DFT results

monolayer ZrSSe on monolayer GaSe, Se-Zr-S from the bottom, in AbbA AcB stacking, site letters run upward, cations lowercase and anions uppercase, layers constrained to equal in-plane lattice constants by HSE06-D3(BJ) on r2SCAN+rVV10 geometries (remark: not checked against measurements; sensitive to the layer spacing, which this method didn't relax) -> ΔE vs. AbbA BaC stacking 98.23 meV per unit cell
SiHCl$_2$ adsorbed on Si-terminated tetragonal WSi$_2$(112) precovered with 4.8 CH$_3$ per nm², 1.24 nm² surface supercell by rev-vdW-DF2 (remark: the surface itself rearranges; the layer rearranges into a higher form than its reference, and a lower one may exist) -> shortest Si–W bond length between adsorbate and surface 2.56 Å, shortest bond between an Si atom of the adsorbate and an Si atom of the surface 2.80 Å, chlorine–silicon bond length in the adsorbate 2.14 Å, silicon–hydrogen bond length in the adsorbate 1.50 Å
perovskite (BaTiO$_3$)_8 cell with In occupying 1 and Ta occupying 1 of the Ti positions, most favorable arrangement found, cell and ions relaxed, space group Cm (No. 8), referred to pseudo-cubic axes a ≤ b ≤ c by r2SCAN+rVV10 (remark: not checked against measurements; includes local shifts around the defects) -> average Ti polar off-centering along a 0.076 Å, mean polar off-centring of titanium along the b axis 0.076 Å, c component of the average Ti polar displacement 0.158 Å
missing O atom with 2 H atoms added, near the boundary of amorphous HfO$_2$ on amorphous SiO$_2$, 0.8 Å into the a-SiO$_2$ from interface 1 by DFT (r2SCAN) (remark: one site in one model; the passivant doesn't stay bonded at the defect; an unsure charge correction; the same calculation in HSE06 missed its lab check) -> thermodynamic transition level ε(+4/+2) relative to the valence band maximum of amorphous HfO$_2$ 1.04 eV
polar orthorhombic (Pca21) HfO2 with Ba on 6.25% of the cation sites and W on 6.25% of the cation sites, stress-free, one quasi-random Hf28Ba2W2O64 cell, single domain, axis 1 the long one and 3 along the polarization as counted from fluorite by hybrid DFT (HSE06) (remark: not checked against measurements) -> e33 piezoelectric coefficient -2.26 C m⁻², e31 piezoelectric coefficient -4.01 C m⁻², e32 piezoelectric coefficient -1.90 C m⁻², e15 piezoelectric coefficient -0.62 C m⁻², e24 piezoelectric coefficient 0.38 C m⁻²
amorphous InGaZnO_x (In/Ga/Zn molar ratio 2/1/3), O atom (bonded to 1 In and 2 Zn at 1.85 to 2.06 Å), defect-free, melt-quenched sample 6 by HSE06 on r2SCAN geometries (remark: such values missed their lab check; a learned potential made the glass) -> ¹⁷O quadrupole coupling constant (C_Q) 5.34 MHz
otherwise clean In0.25Ga0.75N(10-10), reaction NH3(g) + CH3* → NH2* + CH4(g) (exchange with a surface group; the molecule's H atom bonds to the surface group's C atom, and the rest of the molecule stays on the surface) at a surface Ga atom, a neighbouring N bears H, 1.39 nm² cell by rev-vdW-DF2//r2SCAN+rVV10 (remark: not checked against measurements; a higher saddle may lie on the way; one random arrangement of the alloy; the barrier may be largely the molecule's release from another site; the saddle covers only a later part of the step) -> activation barrier relative to the adsorbed state 1.49 eV, energy of the transition state above the separated reactants 0.06 eV
the reaction CNH2* → NH2* + C* on Al/Cu-terminated θ-CuAl2(101) by r2SCAN+rVV10//rev-vdW-DF2 (remark: the same calculation in rev-vdW-DF2 missed its lab check) -> energy barrier for the surface reaction from the adsorbed initial state 0.79 eV
the reaction HCOOH* → HCO* + OH* on Mo(321) precovered with 2.4 (Cp) per nm², 1.67 nm² cell by optB88-vdW//rev-vdW-DF2 (remark: not checked against measurements; the layer rearranges into a lower form than its reference; the layer has a lower arrangement that the search missed) -> energy change of the surface reaction, each species adsorbed on its own -1.58 eV
O_i in low-density a-InGaZnO$_4$ (ρ = 5.53 g/cm³), where the defect of charge 0 is a peroxide species, first O coordinated to Ga at 1.87 Å and Zn at 1.95 Å, second to Zn at 1.96 and 2.19 Å by HISS (remark: a learned potential made the glass; not checked against measurements, and a related check on crystals missed; a single hole may be bound too weakly; one site in one model) -> charge-state transition level (-/2-) under the CBM 2.14 eV, charge-state transition level (-/2-) referenced to the VBM 1.42 eV
reaction cyclo[CH(Si)CHCHCHCH]* → (Cp)* + Si* on Mo/Si-terminated tetragonal MoSi2(110) by optB88-vdW//rev-vdW-DF2 (remark: the same calculation in rev-vdW-DF2 missed its lab check) -> energy barrier for the surface reaction from the adsorbed initial state 0.32 eV
As$_2$Se$_3$ with an amorphous structure, one NH3 molecule, diffusion bottleneck in a single cell, its center 2.27 Å from the closest atom of the guest-free glass, closest contact d(H–Se) = 2.64 Å by r2SCAN+rVV10 (remark: a learned potential made the glass; a lower path may be missing) -> hop length 2.1 Å, largest shift in position of a glass atom from before to after the hop 1.2 Å, saddle-point energy of that single hop relative to its higher-energy endpoint (lower-precision settings) 0.20 eV, saddle-point energy of that single hop relative to its lower-energy endpoint (lower-precision settings) 0.31 eV
the reaction Al(Me-amd)Cl2* → AlCl2* + Me-amd* on Al/Ru-terminated RuAl(110), Me-amd: N,N'-dimethylacetamidinate by harmonic transition-state theory on optB88-vdW//rev-vdW-DF2 (remark: the same calculation in rev-vdW-DF2 missed its lab check on barriers) -> log₁₀ of the forward rate constant k$_f$ (s⁻¹) at 200 °C 10.8, log₁₀ of the forward rate constant k$_f$ (s⁻¹) at 300 °C 10.9, log₁₀ of the forward rate constant k$_f$ (s⁻¹) at 400 °C 11.0, log10 of the site-normalized backward rate constant in s⁻¹ at unit coverages, 300 °C 12.0, log10 of the reaction probability per gas-surface collision at 300 °C 0.0
aluminium nitride, Be$_\text{Al}$–S$_\text{N}$ complex, charge +1, spin 1/2, about Cs symmetry, nucleus: Al with 4 N at 1.89 to 1.90 Å, 1.9 Å from the atom with the most spin by r2SCAN on HSE06 geometries (remark: the isotropic part lacks core polarization) -> isotropic component of the aluminum-27 hyperfine interaction -26.7 MHz, ²⁷Al anisotropic hyperfine constant b (A∥ = a + 2b) 0.57 MHz
rutile (titanium(IV) oxide), F$_\text{O}$–Va$_\text{O}$ complex, charge +3, atom: F with 3 Ti at 2.07 to 2.17 Å and 3 O at 2.59 to 2.65 Å, part of the defect by DFT (r2SCAN) -> ground-state Bader charge of F -0.78 e
β-Si3N4 (P63/m), B on Si's site next to C on N's site, on the N site with 3 Si neighbours at a mean 1.73 Å, net spin 0 μB at charge +2 and 1 μB at charge +1 by DD-r2SCAN (remark: such values missed their lab check) -> emission bandwidth at 0 K for electron capture by a center of charge +2 0.61 eV